Computed values

Calculations on an In atom (bonded to 5 O; to 6 O without the defect; 2.33 Å from the defect) at an O vacancy holding one H (charge +1; as H on metal; the missing O was bonded to 1 In and 2 Ga; nearest metals Ga at 1.9 Å, Ga at 2.0 Å, In at 2.3 Å, In at 3.3 Å and Ga at 3.5 Å) in amorphous In-Ga oxide (In:Ga = 1:2) with r²SCAN (remark: such values missed their lab check, which had only other elements; a learned potential made the glass) yield a nuclear quadrupole interaction constant C_Q(¹¹⁵In) of 349 MHz and an asymmetry ηQ of the quadrupole coupling tensor of 0.38.